We ran transition-state theory on rev-vdW-DF2//r²SCAN+rVV10 on the reaction O-H* + Ru(tmm)(CO)3 → O-Ru(CO)3(tmm·H)* (Ru(tmm)(CO)3 = tricarbonyl(trimethylenemethane)ruthenium) at a full inhibitor layer of CF3COOH (bound by CF3COOH + OH* → C2O2F3* + H2O; 3.4 per nm²), less one molecule per cell, on amorphous SiO2 with 4.1 OH/nm² (at a gas pressure of 10 Pa, in a 1.45 nm² simulation cell) (remark: not checked against measurements; from a constrained structure, not a true saddle; one patch of a glass that a learned potential made; the slab has a lower form; with estimated vibrations) and found that its Arrhenius activation energy of the reaction from the adsorbed state (250 °C) is 1.24 eV, its log10 of the rate constant of the reaction from the adsorbed state in s⁻¹ (250 °C) is 0.0, its log10 of the reverse rate constant in s⁻¹ (250 °C) is 5.1 and its log10 of the forward rate per site in s⁻¹, ignoring the reverse reaction (250 °C) is -9.3.